Calculations on NaZnSb in P-6m2 with GGA-PBEsol yield a softest optical mode frequency at q = 0 (negative if unstable) of 46.44 cm-1.

With r²SCAN, we obtain for RbCdSbBr3Cl3 in P1 (-1.6% uniaxial strain along [100]) a softest optical mode frequency at q = 0 (negative if unstable) of 26.92 cm-1, a ⟨ε∞⟩ of 3.238 and a long-wavelength index of refraction (isotropic average) of 1.800.

Calculations on In3AlAs2Sb2 in P3m1 with MACE-MPA-0+D3(BJ) (machine-learned potential) yield a softest optical mode frequency at q = 0 (negative if unstable) of 26.01 cm-1.

With HSE, we obtain for HfTiWSn in P4mm a softest optical mode frequency at q = 0 (negative if unstable) of 122.8 cm-1.

Calculations on Au2Nb3 in No. 139 ((001) plane strained biaxially by -1.2%) with GGA-PBEsol yield a softest optical mode frequency at q = 0 (negative if unstable) of 98.49 cm-1.

With HSE06+D3, we obtain for cinnabar-type HgO (under uniaxial strain of +0.8% in the [0001] direction) a softest optical mode frequency at q = 0 (negative if unstable) of 34.39 cm-1.

Calculations on MgPtCuPb in F-43m with GGA-PBEsol yield a softest optical mode frequency at q = 0 (negative if unstable) of 67.97 cm-1.

With HSE, we obtain for HfRhPt in Imm2 (remark: doubtful: it relaxed to a cell whose proportions differ from the given one's by over 8%) a softest optical mode frequency at q = 0 (negative if unstable) of 82.42 cm-1.

With rVV10, we obtain for Br6CrCu2 in No. 148 (at the lattice parameters of Cu2MoBr6) a softest optical mode frequency at q = 0 (negative if unstable) of 34.73 cm-1.

With GGA-PBEsol, we obtain for MAX-phase CGaV2 (under uniaxial strain of +2.4% in the [11-20] direction) a softest optical mode frequency at q = 0 (negative if unstable) of 99.26 cm-1.

With r²SCAN, we obtain for ordered SnPtS3.5Te0.5 in No. 8 a softest optical mode frequency at q = 0 (negative if unstable) of 71.24 cm-1.

With SG4, we obtain for NbPt in No. 51 (under uniaxial strain of -1.6% in the [001] direction) a softest optical mode frequency at q = 0 (negative if unstable) of 86.66 cm-1.

Calculations on AuCs5O2Te in No. 123 with optB88-vdW yield a softest optical mode frequency at q = 0 (negative if unstable) of -88.90 cm-1.

With GGA-PBEsol, we obtain for Ge2O6Zr in No. 8 a softest optical mode frequency at q = 0 (negative if unstable) of 89.75 cm-1, a ⟨ε∞⟩ of 4.577 and a long-wavelength index of refraction (isotropic average) of 2.139.

With r²SCAN, we obtain for ordered In0.25Ga0.75As0.25Sb0.75 in No. 160 (ε_biax = -4.5% in the (0001) plane, all other strains zero) a softest optical mode frequency at q = 0 (negative if unstable) of 27.20 cm-1.

With HSE, we obtain for GaLiMoOs in No. 216 a softest optical mode frequency at q = 0 (negative if unstable) of 172.7 cm-1.

Calculations on AuTa2 in No. 129 with GGA-PBEsol yield a softest optical mode frequency at q = 0 (negative if unstable) of 76.67 cm-1.

With r²SCAN, we obtain for TaSi2 in Fddd (+4.5% shear strain between [100] and [001]) a softest optical mode frequency at q = 0 (negative if unstable) of 148.2 cm-1.

Calculations on AlPd6Ta in No. 123 with r²SCAN yield a softest optical mode frequency at q = 0 (negative if unstable) of 103.3 cm-1.

Calculations on GeZr in No. 63 ((001) plane strained biaxially by -3%) with HSE yield a softest optical mode frequency at q = 0 (negative if unstable) of 106.7 cm-1.

Calculations on AlO4W in No. 12 ((010) plane strained biaxially by +1%) with HSE yield a softest optical mode frequency at q = 0 (negative if unstable) of 155.4 cm-1.

With MACE-MPA-0 (machine-learned potential), we obtain for AuNi2Sn2 in No. 156 (under 12 GPa pressure) a softest optical mode frequency at q = 0 (negative if unstable) of 91.60 cm-1.

With BLYP+D3(BJ), we obtain for CaBi2O6 in P-31m (-0.5% biaxial strain in the (0001) plane) (remark: doubtful: it relaxed to a cell whose proportions differ from the given one's by over 8%) a softest optical mode frequency at q = 0 (negative if unstable) of 49.49 cm-1.

With LDA, we obtain for Al2CaLa in No. 225 a softest optical mode frequency at q = 0 (negative if unstable) of 164.2 cm-1.

With r2SCAN+rVV10, we obtain for PtS10Sn2Ti2 in No. 164 a softest optical mode frequency at q = 0 (negative if unstable) of 15.54 cm-1.

Calculations on ordered Sn0.4Ge0.6Se0.2Te0.8 in No. 160 ((11-20) plane strained biaxially by -1.6%) with rVV10 yield a softest optical mode frequency at q = 0 (negative if unstable) of 30.52 cm-1.

With MACE-MPA-0 (machine-learned potential), we obtain for BeHg2Se5Zn2 in No. 119 a softest optical mode frequency at q = 0 (negative if unstable) of 24.30 cm-1.

With HSE, we obtain for Sc2AlIn in Fm-3m (on the lattice of Sc2ZnIn) a softest optical mode frequency at q = 0 (negative if unstable) of 175.1 cm-1.

Calculations on L12 MnPt3 in Pm-3m (+1.6% biaxial strain in the (110) plane) with GGA-PBEsol yield a softest optical mode frequency at q = 0 (negative if unstable) of 115.8 cm-1.

With PET-OMAD-S (machine-learned potential), we obtain for InSi2Ti3 in No. 123 a softest optical mode frequency at q = 0 (negative if unstable) of 87.87 cm-1.

Calculations on W2AlGaS8 in Cm with r²SCAN yield a softest optical mode frequency at q = 0 (negative if unstable) of 84.28 cm-1.

With vdW-DF2, we obtain for AuCd-type IrMo a softest optical mode frequency at q = 0 (negative if unstable) of 83.53 cm-1.